Simulation summary

At the r2SCAN+rVV10 level, the reaction MoF6 → MoF6* (between the inhibitors) at a full inhibitor layer of trimethoxy(propyl)silane (bound by Si(nPr)(OMe)3 → SiC5H13O2* + CH2O* + ½ H2; 2.0 per nm²) on bare Mo(110) (1.54 nm² cell) (remark: not checked against measurements; the top may be a constrained point on the way into the layer) shows a transition-state energy (relative to the separated reactants) of -1.88 eV.
At the rev-vdW-DF2//r2SCAN+rVV10 level, the reaction Ru(tmm)(CO)3 → C7H5O3Ru* + H* (by C-H scission; Ru(tmm)(CO)3 = tricarbonyl(trimethylenemethane)ruthenium) at a full inhibitor layer of butyltrihydroxysilane (bound by Si(nBu)(OH)3 → SiC4H11O3* + ½ H2; 5.1 per nm²) on clean Ru(0001) surface (1.57 nm² periodic slab model) (remark: not checked against measurements; from a constrained structure, not a true saddle; the inhibitors move aside, over an unknown barrier) shows a transition-state energy (relative to the separated reactants) of 3.90 eV, an activation barrier (from the adsorbed state) of 4.23 eV and a shift of the transition-state energy by the inhibitor (inhibited less uninhibited surface, each at its best site) of 6.93 eV.
At the optB88-vdW//r2SCAN+rVV10 level, the reaction O-[C3H9Si]* + SiH2I2 → O-SiH2I* + [C3H9Si]I at a full inhibitor layer of (dimethylamino)trimethylsilane (bound by SiMe3(NMe2) + H* → SiC3H9* + C2H7N; 2.8 per nm²) on a-SiO₂ with a surface OH coverage of 4.1 per nm² (1.45 nm² periodic slab model) (remark: not checked against measurements; one patch of a glass that a learned potential made; the slab has a lower form) shows a transition-state energy (relative to the separated reactants) of 1.66 eV, an activation barrier (from the adsorbed state) of 2.23 eV, a reaction energy (from the separated reactants to the adsorbed products) of -0.15 eV and a reaction energy (from the separated reactants to the separated products) of 0.29 eV.
According to rev-vdW-DF2//r2SCAN+rVV10, the reaction [C4H9O3P]H* + MoO2Cl2 → [C4H9O3P]MoOCl2(OH)* at a full inhibitor layer of butylphosphonic acid (bound by BuPO3H2 → PC4H10O3* + H*; 2.8 per nm²) on wurtzite CoO(0001) with 5.7 bridging OH per nm² (a model of cobalt's native oxide) (1.40 nm² cell) (remark: not checked against measurements; this method nearly closes the oxide's gap) has a transition-state energy (relative to the separated reactants) of -0.79 eV and an activation barrier (from the adsorbed state) of 0.10 eV.
At the r2SCAN+rVV10 level, the reaction O-[C3H9Si]* + Hf(NO3)4 → O-Hf(NO3)3* + [C3H9Si]NO3 at a full inhibitor layer of (dimethylamino)trimethylsilane (bound by SiMe3(NMe2) + H* → SiC3H9* + C2H7N; 2.5 per nm²), less one molecule per cell, on a-HfO₂ with a surface OH coverage of 6.7 per nm² (1.19 nm² periodic slab model) (remark: not checked against measurements; one patch of a glass that a learned potential made) shows a transition-state energy (relative to the separated reactants) of -0.25 eV, an activation barrier (from the adsorbed state) of 2.03 eV, a reaction energy (from the separated reactants to the adsorbed products) of -0.82 eV and a reaction energy (from the separated reactants to the separated products) of -0.23 eV.
At the r2SCAN+rVV10 level, the reaction Mo(NMe2)3* + H2 → MoH(NMe2)2* + HNMe2 (with further changes of bonds) on hydroxylated monoclinic ZrO2(-111), with 4.5 bridging OH per nm², carrying the product of O-H* + Mo(NMe2)4 → O-Mo(NMe2)3* + HNMe2 (1.33 nm² periodic slab model) (remark: not checked against measurements; a barrierless path may exist; the precursor's own reaction is doubtful) shows a transition-state energy (relative to the separated reactants) of 0.69 eV.
According to r2SCAN+rVV10, the reaction Hf(NMe2)4 → Hf(NMe2)3* + NMe2* (Hf(NMe2)4 = tetrakis(dimethylamido)hafnium) at a full inhibitor layer of (dimethylamino)trimethylsilane (bound by SiMe3(NMe2) → SiC5H14N* + ½ H2; 2.0 per nm²) on clean Rh(111) surface (0.99 nm² periodic slab model) (remark: not checked against measurements; a surface atom is drawn up, over an unknown barrier; from a constrained structure, not a true saddle; r2SCAN+rVV10's magnetism here may be an artefact) has a transition-state energy (relative to the separated reactants) of 2.87 eV, an activation barrier (from the adsorbed state) of 3.89 eV and a shift of the transition-state energy by the inhibitor (inhibited less uninhibited surface, each at its best site) of 6.11 eV.
According to optB88-vdW//r2SCAN+rVV10, the reaction Ru(PhEt)(Et-chd) → Ru(PhEt)* + Et-chd* (Ru(PhEt)(Et-chd) = (1-ethyl-1,4-cyclohexadiene)(ethylbenzene)ruthenium) at a full inhibitor layer of aniline (bound by aniline → C6H6N* + ½ H2; 5.4 per nm²) on clean Cu(111) surface (1.48 nm² periodic slab model) (remark: not checked against measurements; a surface atom is drawn up, over an unknown barrier; from a constrained structure, not a true saddle) has a transition-state energy (relative to the separated reactants) of 2.63 eV, an activation barrier (from the adsorbed state) of 3.55 eV and a shift of the transition-state energy by the inhibitor (inhibited less uninhibited surface, each at its best site) of 2.81 eV.
At the optB88-vdW//r2SCAN+rVV10 level, the reaction Mo(MeCp)(CO)2(NO) → O* + C8H7MoNO2* (Mo(MeCp)(CO)2(NO) = dicarbonyl(methylcyclopentadienyl)(nitrosyl)molybdenum) at a full inhibitor layer of butanethiol (bound by BuSH → C4H9S* + ½ H2; 6.1 per nm²), less one molecule per cell, on clean W(110) surface (1.48 nm² periodic slab model) (remark: not checked against measurements; from a constrained structure, not a true saddle; the inhibitors move aside, over an unknown barrier; the reference layer relaxed to a lower form; the top may be a constrained point on the way into the layer) shows a transition-state energy (relative to the separated reactants) of 1.18 eV.
At the optB88-vdW//r2SCAN+rVV10 level, the reaction Ru(EtCp)2 → C14H17Ru* + H* (by C-H scission, on the surface's metal atoms; Ru(EtCp)2 = bis(ethylcyclopentadienyl)ruthenium) at a full inhibitor layer of p-toluidine (bound by toluidine → C7H8N* + ½ H2; 5.6 per nm²) on bare TiN(100) (1.78 nm² cell) (remark: not checked against measurements; a surface atom is drawn up, over an unknown barrier; from a constrained structure, not a true saddle; its electronic state is in doubt) shows a transition-state energy (relative to the separated reactants) of 6.57 eV, an activation barrier (from the adsorbed state) of 7.32 eV and a shift of the transition-state energy by the inhibitor (inhibited less uninhibited surface, each at its best site) of 6.36 eV.
According to r2SCAN+rVV10, the reaction MoO2Cl2 → MoO2Cl2* (between the inhibitors) at a full inhibitor layer of butanethiol (bound by BuSH → C4H9S* + ½ H2; 6.5 per nm²), less one molecule per cell, on clean NiAl(110) (0.92 nm² periodic slab model) (remark: not checked against measurements; the reference layer relaxed to a lower form; the top may be a constrained point on the way into the layer) has a transition-state energy (relative to the separated reactants) of -0.04 eV.
At the HSE06-D3(BJ)//r2SCAN+rVV10 level, the reaction O-H* + MoCl5 → O-MoCl4* + HCl at a full inhibitor layer of acetic acid (bound by AcOH + OH* → C2H3O2* + H2O; 4.1 per nm²), less one molecule per cell, on amorphous MoO3 with 4.1 OH per nm² (a model of molybdenum's native oxide) (1.46 nm² cell) (remark: not checked against measurements; a structure isn't fully relaxed; from a constrained structure, not a true saddle; one patch of a glass that a learned potential made; the products lie above the transition state; the reference layer relaxed to a lower form) shows a transition-state energy (relative to the separated reactants) of -0.55 eV and a shift of the transition-state energy by the inhibitor (inhibited less uninhibited surface, each at its best site) of -0.43 eV.
At the r2SCAN+rVV10 level, the reaction [C5H5N]* + Ru(tmm)(CO)3 → [C5H5N]Ru(tmm)(CO)2* + CO (Ru(tmm)(CO)3 = tricarbonyl(trimethylenemethane)ruthenium) at a full inhibitor layer of pyridine (bound by pyridine → pyridine*; 1.9 per nm²), less one molecule per cell, on OH-terminated disordered RuO₂ layer on Ru(0001) at 3.8 OH/nm², modelling native ruthenium oxide (1.57 nm² periodic slab model) (remark: not checked against measurements; from a constrained structure, not a true saddle; one patch of a glass that a learned potential made; other bonds change too) shows a transition-state energy (relative to the separated reactants) of 1.72 eV.
At the HSE06-D3(BJ)//r2SCAN+rVV10 level, the reaction N-H* + HfCp(NMe2)3 → N-Hf(C5H5)(NMe2)2* + HNMe2 (HfCp(NMe2)3 = (cyclopentadienyl)tris(dimethylamido)hafnium) at a full inhibitor layer of octylphosphonic acid (bound by OctPO3H2 + NH2* → PC8H18O3* + NH3; 4.3 per nm²), less one molecule per cell, on NH₂/NH-terminated amorphous Si₃N₄ (4.3 NH₂/nm², 4.3 NH/nm²) (1.16 nm² periodic slab model) (remark: not checked against measurements; from a constrained structure, not a true saddle; its edge-sharing tetrahedra may be unusually reactive; one patch of a glass that a learned potential made; the reference layer relaxed to a lower form; the slab has a lower form) shows a transition-state energy (relative to the separated reactants) of 5.99 eV, an activation barrier (from the adsorbed state) of 6.68 eV and a shift of the transition-state energy by the inhibitor (inhibited less uninhibited surface, each at its best site) of 6.59 eV.
According to r2SCAN+rVV10, the reaction Hf(NMe2)4 → C8H23HfN4* + H* (by C-H scission, on the surface's metal atoms; Hf(NMe2)4 = tetrakis(dimethylamido)hafnium) at a full inhibitor layer of 3-hexyne (bound by hexyne → C6H9* + ½ H2; 3.2 per nm²), less one molecule per cell, on bare cubic TaN(100), distorted (1.54 nm² periodic slab model) (remark: not checked against measurements; an unconfirmed saddle; its electronic state is in doubt; the ideal slab's distortion is peculiar to this cell) has a transition-state energy (relative to the separated reactants) of 0.13 eV, an activation barrier (from the adsorbed state) of 1.24 eV and a shift of the transition-state energy by the inhibitor (inhibited less uninhibited surface, each at its best site) of 3.55 eV.
According to rev-vdW-DF2//r2SCAN+rVV10, the reaction Hf(NMe2)4 → C8H23HfN4* + H* (by C-H scission; Hf(NMe2)4 = tetrakis(dimethylamido)hafnium) at a full inhibitor layer of (dimethylamino)trimethylsilane (bound by SiMe3(NMe2) → SiC4H12N* + CH3*; 1.1 per nm²) on uncovered WC(0001) terminated by W (0.88 nm² periodic slab model) (remark: not checked against measurements; from a constrained structure, not a true saddle) has a transition-state energy (relative to the separated reactants) of -0.20 eV, an activation barrier (from the adsorbed state) of 0.68 eV and a shift of the transition-state energy by the inhibitor (inhibited less uninhibited surface, each at its best site) of 2.81 eV.
At the HSE06-D3(BJ)//r2SCAN+rVV10 level, the reaction O-H* + MoO2(acac)2 → O-MoO2(acac)* + Hacac (MoO2(acac)2 = bis(acetylacetonato)dioxomolybdenum) at a full inhibitor layer of aniline (bound by aniline + OH* → C6H6N* + H2O; 4.5 per nm²) on amorphous Al2O3 with 7.2 OH per nm² (1.11 nm² cell) (remark: not checked against measurements; a surface atom is drawn up, over an unknown barrier; from a constrained structure, not a true saddle; one patch of a glass that a learned potential made; the slab has a lower form) shows a transition-state energy (relative to the separated reactants) of 4.70 eV.
At the optB88-vdW//r2SCAN+rVV10 level, the reaction MoCl5 → MoCl4* + Cl* at a full inhibitor layer of pyridine (bound by pyridine → C5H4N* + ½ H2; 4.2 per nm²) on clean Pt(111) surface (1.67 nm² periodic slab model) (remark: not checked against measurements) shows a transition-state energy (relative to the separated reactants) of -0.90 eV and a shift of the transition-state energy by the inhibitor (inhibited less uninhibited surface, each at its best site) of 1.45 eV.
At the rev-vdW-DF2//r2SCAN+rVV10 level, the reaction O-H* + HfCl4 → O-HfCl3* + HCl at a full inhibitor layer of aniline (bound by aniline + OH* → C6H6N* + H2O; 4.9 per nm²), less one molecule per cell, on hydroxylated (0001) face of hexagonal wurtzite ZnO with OH in bridging positions at 5.6 groups per nm² (1.44 nm² periodic slab model) (remark: not checked against measurements; from a constrained structure, not a true saddle; the polar slab has an unscreened field; the reference layer relaxed to a lower form; the true top may be higher) shows a transition-state energy (relative to the separated reactants) of 1.00 eV, an activation barrier (from the adsorbed state) of 1.47 eV and a shift of the transition-state energy by the inhibitor (inhibited less uninhibited surface, each at its best site) of 3.40 eV.